First-principles data

| compound | space group | theory | rigidity modulus [GPa] | tensile modulus [GPa] | negative ratio of transverse to axial strain | density [g/cc] | bulk modulus −V(∂P/∂V) [GPa] | universal anisotropy factor AU | measured |
|---|---|---|---|---|---|---|---|---|---|
| ThSiTe | I4/mmm, no. 139 | r²SCAN+rVV10 | 47.8 | 120 | 0.25 | 8.08 | 80.5 | 0.68 | ThSiTe (tetragonal): density = 8.07 g/cm³ (powder, calculated from X-ray cell) |
| nickel zinc silicide (Ni9ZnSi2) | P4/mmm, no. 123 | r2SCAN | 108 | 278 | 0.29 | 8.47 | 222 | 0.61 | - |
| La6Si2AsTe3 | C2/m | r²SCAN+rVV10 | 35.5 | 89.2 | 0.26 | 5.81 | 61.0 | 1.3 | - |
| AgCu2GeS4 | I-42m, no. 121 | r2SCAN | 23.9 | 65.0 | 0.36 | 4.69 | 78.0 | 1.2 | - |
| Ca8InGa2 | C2/m | r2SCAN | 18.1 | 44.5 | 0.23 | 2.73 | 26.9 | 0.80 | - |
| V-Cr compound VCr | Pm-3m, no. 221 | r2SCAN | 67.7 | 174 | 0.29 | 6.70 | 136 | 0.75 | - |
| rubidium molybdenum telluride (RbMo3Te3) | P63/m, no. 176 | r²SCAN+rVV10 | 20.9 | 51.9 | 0.24 | 6.51 | 27.6 | 2.8 | - |
| Sc2SbSe | Pmma | r2SCAN | 47.5 | 118 | 0.24 | 5.11 | 75.0 | 0.41 | - |
| scheelite-type AgReO4 | - | r2SCAN | 12.9 | 35.6 | 0.38 | 7.13 | 48.1 | 0.17 | density = 6.96 g/cm³, bulk modulus = 31 GPa |
| Hf-Pd-Au compound HfPd2Au4 | C2/m, no. 12 | r2SCAN | 48.8 | 133 | 0.37 | 16.5 | 166 | 0.94 | - |
| BaSrHgSb2 | Cmc21 | r²SCAN+rVV10 | 20.3 | 51.0 | 0.26 | 6.40 | 32.8 | 0.95 | - |
| rubidium silver niobium sulfide (Rb2AgNbS4) | Fddd, no. 70 | r²SCAN+rVV10 | 9.8 | 25.5 | 0.29 | 3.59 | 19.2 | 1.6 | - |
| InB5O8(OH)2 | C2, no. 5 | r2SCAN | 114 | 287 | 0.26 | 3.83 | 195 | 0.13 | - |
| Dy-123 (Ba2DyCu3O7) | - | r2SCAN | 66.1 | 169 | 0.28 | 7.16 | 121 | 0.49 | - |
| strontium lanthanum gold telluride (SrLaAuTe3) | Cmcm, no. 63 | r²SCAN+rVV10 | 11.6 | 31.6 | 0.37 | 6.95 | 40.2 | 13 | - |
| hafnium tantalum nickel phosphide (HfTaNiP) | P21/m, no. 11 | r2SCAN | 113 | 287 | 0.27 | 12.3 | 208 | 0.30 | - |
| CaZnFe(AsO4)2(O2) | P-1, no. 2 | r²SCAN+U | 37.3 | 94.8 | 0.27 | 4.25 | 62.9 | 1.4 | - |
| copper tungsten telluride (Cu2WTe4) | P-42m, no. 111 | r²SCAN+rVV10 | 15.7 | 38.9 | 0.24 | 6.88 | 23.0 | 1.2 | - |
| Ti-Rh-Pd compound TiRh2Pd | P4/mmm, no. 123 | r2SCAN | 123 | 315 | 0.28 | 10.5 | 235 | 0.46 | - |
| V4AuGeC2 | P-6m2, no. 187 | r2SCAN | 87.6 | 229 | 0.31 | 8.55 | 201 | 0.02 | - |
| HfNbGeC | P-3m1, no. 164 | r2SCAN | 107 | 268 | 0.26 | 9.80 | 183 | 0.34 | - |
| W-Fe-Al compound WFe6Al5 | Cmmm, no. 65 | r2SCAN | 101 | 237 | 0.18 | 7.43 | 122 | 0.73 | - |
| Ta-Cr-Ga compound Ta2Cr3Ga | R-3m, no. 166 | r2SCAN | 102 | 266 | 0.31 | 11.7 | 235 | 0.34 | - |
| Zr-Nb-Ru compound Zr2Nb3Ru | P63/mmc, no. 194 | r2SCAN | 56.8 | 153 | 0.34 | 8.07 | 163 | 0.10 | - |